{"compound": "aqueous species As(C2H4NO2)(OH)3⁻", "system": "seesaw, singlet, ligand bound by 1 amine N; ligand, in any protonation state: glycinate", "method": "B3LYP-D4/C-PCM with no outer waters", "O–H distance for the bond involving the most positive hydrogen atom [Å]": 0.971, "zero-point energy [kJ mol⁻¹]": 285.1, "coordination number of As": 4}
{"compound": "aqueous [Sc(H3SiO4)(OH)(H2O)4]⁺", "system": "octahedral, singlet, ligand bound by 1 O, protonated at O ×3; ligand, in any protonation state: silicate", "method": "B3LYP-D4/C-PCM with no outer waters", "remark": "a structure keeps a stray imaginary mode", "O–H distance for the bond involving the most positive hydrogen atom [Å]": 0.971, "zero-point energy [kJ mol⁻¹]": 409.8, "coordination number of Sc": 6}
{"compound": "aqueous [Ni(NH2OH)(OH)(H2O)4]⁺", "system": "octahedral, triplet, ligand bound by 1 amine N, protonated at O on N; ligand, in any protonation state: hydroxylamine", "method": "B3LYP-D4/C-PCM with no outer waters", "O–H distance for the bond involving the most positive hydrogen atom [Å]": 0.971, "zero-point energy [kJ mol⁻¹]": 402.8, "coordination number of Ni": 6}
{"compound": "aqueous species Mn(SO4)(OH)(H2O)4⁻", "system": "distorted octahedral, sextet, ligand bound by 1 sulfuryl O; ligand, in any protonation state: sulfate", "method": "B3LYP-D4/C-PCM with no outer waters", "O–H distance for the bond involving the most positive hydrogen atom [Å]": 0.971, "zero-point energy [kJ mol⁻¹]": 330.9, "coordination number of Mn": 6}
{"compound": "aqueous species Mn(C2O4)(OH)(H2O)3⁻", "system": "octahedral, sextet, ligand bound by 2 carboxyl O; ligand, in any protonation state: oxalate", "method": "B3LYP-D4/C-PCM with no outer waters", "O–H distance for the bond involving the most positive hydrogen atom [Å]": 0.971, "zero-point energy [kJ mol⁻¹]": 282.1, "coordination number of Mn": 6}
{"compound": "aqueous [Hf(C6H8N3O2)(OH)3(H2O)]", "system": "capped octahedral, singlet, ligand bound by 1 amine N, 1 carboxyl O and 1 ring N, protonated at ring N; ligand, in any protonation state: L-histidinate", "method": "B3LYP-D4/C-PCM with no outer waters", "O–H distance for the bond involving the most positive hydrogen atom [Å]": 0.972, "zero-point energy [kJ mol⁻¹]": 563.5, "coordination number of Hf": 7}
{"compound": "[Pb(C6H5O2)(H2O)2]⁺ dissolved in water", "system": "distorted seesaw, singlet, ligand bound by 1 phenolic O and 1 phenolic OH, protonated at coordinated phenolic O; ligand, in any protonation state: catecholate", "method": "B3LYP-D4/C-PCM with no outer waters", "O–H distance for the bond involving the most positive hydrogen atom [Å]": 0.971, "zero-point energy [kJ mol⁻¹]": 378.9, "coordination number of Pb": 4}
{"compound": "aqueous species Zr(C4H3O6)(OH)2(H2O)2⁻", "system": "distorted pentagonal bipyramidal, singlet, ligand bound by 1 alcohol O, 1 alcohol OH and 1 carboxyl O, protonated at coordinated alcohol O; ligand, in any protonation state: L-tartrate", "method": "B3LYP-D4/C-PCM with no outer waters", "O–H distance for the bond involving the most positive hydrogen atom [Å]": 0.971, "zero-point energy [kJ mol⁻¹]": 408.3, "coordination number of Zr": 7}
{"compound": "Ti(C2H4NO2)(OH)(H2O)3²⁺ (aq)", "system": "distorted octahedral, singlet, ligand bound by 1 O on N and 1 carbonyl O, protonated at amide N; ligand, in any protonation state: acetohydroxamate", "method": "B3LYP-D4/C-PCM with no outer waters", "O–H distance for the bond involving the most positive hydrogen atom [Å]": 0.974, "zero-point energy [kJ mol⁻¹]": 410.9, "coordination number of Ti": 6}
{"compound": "aqueous species Sb(C3H2O4)(OH)4⁻", "system": "octahedral, singlet, ligand bound by 2 carboxyl O; ligand, in any protonation state: malonate", "method": "B3LYP-D4/C-PCM with no outer waters", "O–H distance for the bond involving the most positive hydrogen atom [Å]": 0.972, "zero-point energy [kJ mol⁻¹]": 282.9, "coordination number of Sb": 6}
{"compound": "uncharged aqueous species [Ca(SO4)(H2O)7]", "system": "square antiprismatic, singlet, ligand bound by 1 sulfuryl O; ligand, in any protonation state: sulfate", "method": "B3LYP-D4/C-PCM with no outer waters", "O–H distance for the bond involving the most positive hydrogen atom [Å]": 0.970, "zero-point energy [kJ mol⁻¹]": 488.1, "coordination number of Ca": 8}
{"compound": "uncharged aqueous species [Hg(NO3)(OH)(H2O)2]", "system": "distorted seesaw, singlet, ligand bound by 1 O; ligand, in any protonation state: nitrate", "method": "B3LYP-D4/C-PCM with no outer waters", "O–H distance for the bond involving the most positive hydrogen atom [Å]": 0.970, "zero-point energy [kJ mol⁻¹]": 193.7, "coordination number of Hg": 4}